When an antimony–platinum defect pair (Sb_Si–Pt_Si) in diamond cubic Si in Fd-3m (charge 0, spin 1/2, about Cs symmetry, nucleus: Si with 1 Pt at 2.30 Å and 3 Si at 2.32 to 2.41 Å, 2.3 Å from the atom with the most spin, mean of 2 alike) is calculated with HSE06 (remark: rough, as it's sensitive to the k-mesh; the isotropic part lacks core polarization), the Fermi-contact hyperfine coupling a for silicon-29 is -13.0 MHz and the anisotropic ²⁹Si hyperfine constant b (A∥ = a + 2b) is -4.68 MHz.
We ran PBEsol on HSE06 geometries on a mercury atom occupying a silicon lattice site in alpha-quartz SiO₂ in P3₂21 (charge -1, spin 1/2, about C2 symmetry, nucleus: Si with 4 O at 1.58 to 1.64 Å, 3.38 Å from the atom with the most spin, mean of 2 alike) (remark: the isotropic part lacks core polarization) and found that its Fermi-contact hyperfine coupling a for silicon-29 is 5.49 MHz and its anisotropic ²⁹Si hyperfine constant b (A∥ = a + 2b) is -1.23 MHz.